Q: What does r²SCAN give for a nearest-neighbor Al_Si–N_O pair in α-quartz SiO₂ [P3₂21, No. 154] (most stable configuration of each charge state) (remark: the supercell may bias an open shell's anisotropy; depends on the cell's size; not checked against measurements)?
A: The gradient of formation energy against tensile biaxial strain, (001) plane, charge +1, p-type limit (E_F at VBM) is -51 meV/%, the lowest slope of formation energy vs. tensile strain among defect orientations, uniaxial stress along [100], charge +1, Fermi level at the valence band maximum is -96 meV/% and the maximum strain derivative of the defect formation energy over orientations, uniaxial tension along [100], charge state +1, Fermi level at the VBM is 65 meV/%.

Task: estimate the HSE06 result for a nearest-neighbor La_Hf–Ta_Hf pair in HfZrO₄ [Pc, No. 7] (ordered alloy, ground-state structure in each charge state) (remark: the supercell may bias an open shell's anisotropy; not checked against measurements).
Answer: gradient of formation energy against tensile biaxial strain, (001) plane, charge -1, p-type limit (E_F at VBM) -211 meV/% and slope of defect formation energy vs. tensile strain, uniaxial stress along [100], charge -1, Fermi level at the valence band edge -33 meV/%

Q: What does DD-r²SCAN give for a nearest-neighbor C_O–Y_Hf pair in monoclinic HfO₂ [P2₁/c, No. 14] (most stable configuration of each charge state) (remark: the supercell may bias an open shell's anisotropy; not checked against measurements)?
A: The gradient of formation energy against tensile biaxial strain, (001) plane, charge +2, p-type limit (E_F at VBM) is -181 meV/% and the slope of defect formation energy vs. tensile strain, uniaxial stress along [100], charge +2, Fermi level at the valence band edge is -17 meV/%.

Task: estimate the HSE06 result for Hf on Al's site next to interstitial O in α-Al2O3 [R-3c] (in its lowest form at each charge) (remark: the supercell may bias an open shell's anisotropy; not checked against measurements).
Answer: gradient of formation energy against tensile biaxial strain, (001) plane, charge +2, p-type limit (E_F at VBM) -406 meV/%, lowest slope of formation energy vs. tensile strain among defect orientations, uniaxial stress along [100], charge +2, Fermi level at the valence band maximum -170 meV/% and maximum strain derivative of the defect formation energy over orientations, uniaxial tension along [100], charge state +2, Fermi level at the VBM -122 meV/%

Task: estimate the DD-r²SCAN result for a nearest-neighbor Hf_Ga–N_O pair in beta-Ga₂O₃ (most stable configuration of each charge state) (remark: the pair may not be bound; the supercell may bias an open shell's anisotropy; not checked against measurements).
Answer: gradient of formation energy against tensile biaxial strain, (001) plane, charge +1, p-type limit (E_F at VBM) -217 meV/% and slope of defect formation energy vs. tensile strain, uniaxial stress along [100], charge +1, Fermi level at the valence band edge -57 meV/%

Q: What does DD-r²SCAN give for a nearest-neighbor Na_Mg–Ti_Mg pair in MgO (most stable configuration of each charge state) (remark: the supercell may bias an open shell's anisotropy; not checked against measurements)?
A: The minimum dE_f/dε over defect orientations for biaxial tensile strain in the (001) plane, q = -1, E_F at the VBM is -159 meV/%, the upper bound over defect orientations of the formation energy change per unit tensile biaxial strain in the (001) plane, charge -1, Fermi level at VBM is -120 meV/%, the lowest slope of formation energy vs. tensile strain among defect orientations, uniaxial stress along [110], charge -1, Fermi level at the valence band maximum is -74 meV/% and the maximum strain derivative of the defect formation energy over orientations, uniaxial tension along [110], charge state -1, Fermi level at the VBM is -53 meV/%.